formula; symmetry; functional; result
MoSe3; Imma; PET-MAD-S 1.6 (machine-learned potential); atomic volume 23.1 A^3/atom
orthorhombic SrAg2GeS4; I222; PET-OMat-S (machine-learned potential); B_0 39 GPa